Computed values

compound; space group; case; method; remark; ionization energy [eV]
BaIrPdO6; P312; (11-20) surface, 7.8 Å film; HSE12s; doubtful: this k-mesh is coarse for a metal; 6.59
KLiCu2Br4; I222; (001) surface, 4.2 Å film; vdW-DF3-opt2; -; 5.66
ScSbSe2Te; -; S substituting for Te (next to 3 Sb) in a sheet, 1 in 6; AM05; doubtful; 4.78
ordered Hg₀.₅Zn₀.₅Te(110); I4̄2d; 11.1 Å slab; r2SCAN meta-GGA; -; 5.25
AmI₂(001); P2₁/c; 11.4 Å slab; r2SCAN meta-GGA; -; 3.49
MgPb₃S₂Se₂(112̄0); R3m; 10.3 Å slab; DFT (PBEsol); -; 4.64
SrHN(110); I4mm; 7.9 Å slab; DFT (PBEsol); doubtful: the cell's symmetry or starting geometry may have kept it from a lower structure; 2.25
PdF4; -; (100) film, about 12 Å thick, with Cl for the outermost F; HISS; doubtful: this k-mesh is coarse for a metal; 10.05
Bi₂Sb₂Se₃Te₃; P2/m; free-standing 2D crystal, 2-layer slab; SG4; -; 5.03
Mo₂SSe₂Te; Cm; free-standing 2D crystal, 2-layer slab; mTASK; doubtful; 5.13
Ba₂SiO₂S₂(010); P2₁/m; 15.1 Å slab; MS-PBEl; -; 5.39
ordered Cd₀.₂Zn₀.₈O(100); I4̄; 14.7 Å slab; r2SCAN meta-GGA; -; 6.04
MgCd₄Se₂Te₃(010); Cm; 8.9 Å slab; TM; -; 5.61
HfTeSe4; -; sheet; AM05; -; 5.65
Ag₂HgBr₄(101); I4̄2m; 16.1 Å slab; DFT (PBEsol); -; 6.40
anticotunnite Cs₂S(010); -; 13.2 Å slab; DFT (PBEsol); -; 2.82